* ordered In₁.₅Al₀.₅O₃ in R3, No. 146: PBE electron effective mass 0.20 electron masses
* Mg2Cd6S3Se5 in Cm, -2% biaxial strain in the (001) plane: r2SCAN calculated band gap 1.46 eV
* CsRbHfF₆ (cesium rubidium hafnium fluoride) in P3m1, No. 156, under uniaxial strain of +3% in the [11-20] direction: RPBE calculated smallest direct gap 7.361 eV
* intermetallic Pd₂NiCu₂ in P4/mmm, No. 123: PBE magnetic moment 0.17 μB per atom
* LaLuAl₂O₆ (lanthanum lutetium aluminum oxide) in I-42m, No. 121: PBE hole mass (harmonic mean over directions) 1.055 m_e
* CoRu₂Si₆ (cobalt ruthenium silicide) in P-3m1, No. 164: PBEsol formation energy -0.41 eV per atom
* Sr₂HfTiO₆ (strontium hafnium titanium oxide) in Pmm2, No. 25: rSCAN (remark: doubtful) hole mass (harmonic mean over directions) 1.289 m_e
* ZrSi2O6 in C222: PBE longest distance from Si to its first shell of neighbours 1.633 Å